Computed values

formula & case & theory & remark & In 3d core-level binding energy shift relative to the In average in the defect-free film [eV] \\
\hline
amorphous InGaZnO₄ generated with a cooling rate of 3 K/ps & In atom (with a share of the trapped electrons; neighbours O at 2.19, 2.24, 2.29 and 2.33 Å; H at 1.96 Å; nearest metal In at 2.93 Å; 1.81 Å from the defect) at an O vacancy holding one H (charge -1; as H on metal; the missing O was bonded to 2 In and 1 Zn; nearest metals In at 1.8 Å, In at 1.8 Å, Zn at 2.0 Å, Ga at 3.0 Å and Ga at 3.4 Å) & HSE06 ΔSCF on r2SCAN geometries & not checked against measurements; a learned potential made the glass; metals trap two of the electrons, and in HSE06 such forms are almost never as stable as charge +1; without the cell's charged background, about 0.2 eV higher per unit of positive charge & -0.01 \\
In₂O₃ in the amorphous phase & In atom (with a share of the trapped electrons; neighbours O at 2.18, 2.20, 2.25 and 2.29 Å; nearest metal In at 2.93 Å; 4.2 Å from the defect) at interstitial H (charge -1; as a hydroxyl; nearest metals In at 2.6 Å, In at 2.7 Å, In at 3.0 Å, In at 3.2 Å and In at 3.2 Å) & HSE06 ΔSCF on r2SCAN geometries & not checked against measurements; a learned potential made the glass; it may ionize in a larger cell; metals trap two of the electrons, and in HSE06 such forms are almost never as stable as charge +1; includes a lasting rearrangement of the glass; without the cell's charged background, about 0.2 eV higher per unit of positive charge & -0.30 \\